Au6GaAl2 (C2/c) by r2SCAN → 3p orbital population per Al atom (occupied states) 2.3, barycentre of the filled part of the Al 3p band referenced to the Fermi energy -4.42 eV
orthorhombic HgCu2GeSe2S2 (Fmm2) by r2SCAN → 3d orbital population per Cu atom (occupied states) 9.8, band center ε_3d − E_VBM of occupied Cu states -1.90 eV, 5d orbital population per Hg atom (occupied states) 10, band center ε_5d − E_VBM of occupied Hg states -7.29 eV, 4s orbital population per Ge atom (occupied states) 1.3, band center ε_4s − E_VBM of occupied Ge states -10.44 eV
monoclinic InAg3Mg (P21/c) by r2SCAN → 4d orbital population per Ag atom (occupied states) 9.8, barycentre of the filled part of the Ag 4d band referenced to the Fermi energy -5.18 eV, 5s orbital population per In atom (occupied states) 1.5, barycentre of the filled part of the In 5s band referenced to the Fermi energy -5.84 eV, 5p orbital population per In atom (occupied states) 2.9, barycentre of the filled part of the In 5p band referenced to the Fermi energy -3.06 eV
trigonal MnCsIO6 (P312) by r2SCAN → 5p orbital population per Cs atom (occupied states) 6.0, band center ε_5p − E_VBM of occupied Cs states -5.68 eV, 3d orbital population per Mn atom (occupied states) 4.8, band center ε_3d − E_VBM of occupied Mn states -2.73 eV, 5p orbital population per I atom (occupied states) 1.4, band center ε_5p − E_VBM of occupied I states -6.13 eV
orthorhombic GaZn2Co (Pmmn) by r2SCAN → 3d orbital population per Co atom (occupied states) 8.2, barycentre of the filled part of the Co 3d band referenced to the Fermi energy -1.55 eV, 3d orbital population per Zn atom (occupied states) 9.9, barycentre of the filled part of the Zn 3d band referenced to the Fermi energy -7.93 eV, 4s orbital population per Ga atom (occupied states) 1.4, barycentre of the filled part of the Ga 4s band referenced to the Fermi energy -7.42 eV
MgCoRh2 (P4/mmm) by r2SCAN → 3d orbital population per Co atom (occupied states) 7.4, barycentre of the filled part of the Co 3d band referenced to the Fermi energy -3.73 eV, 4d orbital population per Rh atom (occupied states) 8.6, barycentre of the filled part of the Rh 4d band referenced to the Fermi energy -2.64 eV
murashkoite (iron monophosphide) by r2SCAN → 3d orbital population per Fe atom (occupied states) 7.0, barycentre of the filled part of the Fe 3d band referenced to the Fermi energy -2.27 eV, 3p orbital population per P atom (occupied states) 3.5, barycentre of the filled part of the P 3p band referenced to the Fermi energy -5.05 eV
Tl2UI2Br4 (C2/m) by r²SCAN+U → 6s orbital population per Tl atom (occupied states) 2.0, band center ε_6s − E_VBM of occupied Tl states -4.02 eV, 6p orbital population per Tl atom (occupied states) 0.7, 6d orbital population per U atom (occupied states) 2.3, 5f orbital population per U atom (occupied states) 2.8, band center ε_5f − E_VBM of occupied U states -0.78 eV
monoclinic C16H14OS (Pc) by r²SCAN+rVV10 → 2p orbital population per C atom (occupied states) 2.9, band center ε_2p − E_VBM of occupied C states -4.84 eV, 1s orbital population per H atom (occupied states) 0.7, band center ε_1s − E_VBM of occupied H states -5.78 eV, 2p orbital population per O atom (occupied states) 4.2, band center ε_2p − E_VBM of occupied O states -4.66 eV
triclinic C5H14Cl4N3Sb (P-1) by r²SCAN+rVV10 → 5p orbital population per Sb atom (occupied states) 1.6, band center ε_5p − E_VBM of occupied Sb states -3.51 eV, 2p orbital population per C atom (occupied states) 2.9, band center ε_2p − E_VBM of occupied C states -5.17 eV, 3p orbital population per Cl atom (occupied states) 5.5, band center ε_3p − E_VBM of occupied Cl states -1.98 eV
tetragonal ZnNi12As3 (P4/mmm) by r2SCAN → 3d orbital population per Ni atom (occupied states) 8.9, barycentre of the filled part of the Ni 3d band referenced to the Fermi energy -2.14 eV, 3d orbital population per Zn atom (occupied states) 10, barycentre of the filled part of the Zn 3d band referenced to the Fermi energy -7.37 eV, 4s orbital population per As atom (occupied states) 1.7, barycentre of the filled part of the As 4s band referenced to the Fermi energy -12.81 eV
monoclinic C3H7N11O2 (Cc) by r²SCAN+rVV10 → 2p orbital population per C atom (occupied states) 1.8, band center ε_2p − E_VBM of occupied C states -6.42 eV, 1s orbital population per H atom (occupied states) 0.4, band center ε_1s − E_VBM of occupied H states -7.53 eV, 2p orbital population per O atom (occupied states) 4.5, band center ε_2p − E_VBM of occupied O states -3.46 eV
tetragonal NbCu2NdBa2O8 (P4/mmm) by r²SCAN+U → 4d orbital population per Nb atom (occupied states) 2.6, band center ε_4d − E_VBM of occupied Nb states -4.26 eV, 2p orbital population per O atom (occupied states) 5.1, band center ε_2p − E_VBM of occupied O states -2.42 eV
Ti2MnCoIr2Ga2 (P-4m2) by r2SCAN → 3d orbital population per Ti atom (occupied states) 2.9, barycentre of the filled part of the Ti 3d band referenced to the Fermi energy -2.61 eV, 3d orbital population per Mn atom (occupied states) 5.6, barycentre of the filled part of the Mn 3d band referenced to the Fermi energy -3.14 eV, 3d orbital population per Co atom (occupied states) 7.8, barycentre of the filled part of the Co 3d band referenced to the Fermi energy -2.35 eV
monoclinic Ti2NiS4 (Cm) by r2SCAN → 3d orbital population per Ni atom (occupied states) 8.8, barycentre of the filled part of the Ni 3d band referenced to the Fermi energy -2.19 eV, 3d orbital population per Ti atom (occupied states) 2.7, barycentre of the filled part of the Ti 3d band referenced to the Fermi energy -3.51 eV, 3p orbital population per S atom (occupied states) 4.6, barycentre of the filled part of the S 3p band referenced to the Fermi energy -4.27 eV
V6InSi (Pm-3) by r2SCAN → 3d orbital population per V atom (occupied states) 4.0, barycentre of the filled part of the V 3d band referenced to the Fermi energy -1.46 eV, 5s orbital population per In atom (occupied states) 1.2, barycentre of the filled part of the In 5s band referenced to the Fermi energy -6.84 eV, 5p orbital population per In atom (occupied states) 2.8, barycentre of the filled part of the In 5p band referenced to the Fermi energy -2.78 eV
monoclinic BaK5I6 (C2/m) by r²SCAN+rVV10 → 3p orbital population per K atom (occupied states) 0.2, 5p orbital population per Ba atom (occupied states) 5.9, barycentre of the filled part of the Ba 5p band referenced to the Fermi energy -16.22 eV, 5p orbital population per I atom (occupied states) 5.7, barycentre of the filled part of the I 5p band referenced to the Fermi energy -5.63 eV
cubic Sn2ClF3 (P213) by r2SCAN → 2p orbital population per F atom (occupied states) 5.6, band center ε_2p − E_VBM of occupied F states -4.41 eV
hexagonal Al3GaAg3 (P63/m) by r2SCAN → 4d orbital population per Ag atom (occupied states) 9.7, barycentre of the filled part of the Ag 4d band referenced to the Fermi energy -5.80 eV, 4s orbital population per Ga atom (occupied states) 1.3, barycentre of the filled part of the Ga 4s band referenced to the Fermi energy -6.29 eV, 4p orbital population per Ga atom (occupied states) 2.5, barycentre of the filled part of the Ga 4p band referenced to the Fermi energy -3.84 eV
orthorhombic In7Pd5Sr (Imm2) by r2SCAN → 4d orbital population per Pd atom (occupied states) 9.4, barycentre of the filled part of the Pd 4d band referenced to the Fermi energy -2.98 eV, 5s orbital population per In atom (occupied states) 1.1, barycentre of the filled part of the In 5s band referenced to the Fermi energy -5.65 eV, 5p orbital population per In atom (occupied states) 2.1, barycentre of the filled part of the In 5p band referenced to the Fermi energy -3.22 eV
orthorhombic NiRb2Br2Cl2 (Cmmm) by r²SCAN+U+rVV10 → 3p orbital population per Cl atom (occupied states) 5.7, band center ε_3p − E_VBM of occupied Cl states -1.89 eV
CrPd5Au6 (Immm) by r2SCAN → 3d orbital population per Cr atom (occupied states) 4.9, barycentre of the filled part of the Cr 3d band referenced to the Fermi energy -1.44 eV, 4d orbital population per Pd atom (occupied states) 9.4, barycentre of the filled part of the Pd 4d band referenced to the Fermi energy -2.13 eV, 5d orbital population per Au atom (occupied states) 9.7, barycentre of the filled part of the Au 5d band referenced to the Fermi energy -4.23 eV
triclinic C17H19NO2 (P-1) by r²SCAN+rVV10 → 2p orbital population per C atom (occupied states) 2.8, band center ε_2p − E_VBM of occupied C states -5.11 eV, 1s orbital population per H atom (occupied states) 0.7, band center ε_1s − E_VBM of occupied H states -5.53 eV, 2p orbital population per O atom (occupied states) 4.1, band center ε_2p − E_VBM of occupied O states -4.92 eV
CsCl-type ZnNd by r2SCAN → 5d orbital population per Nd atom (occupied states) 2.7, barycentre of the filled part of the Nd 5d band referenced to the Fermi energy -1.59 eV, 3d orbital population per Zn atom (occupied states) 9.9, barycentre of the filled part of the Zn 3d band referenced to the Fermi energy -7.23 eV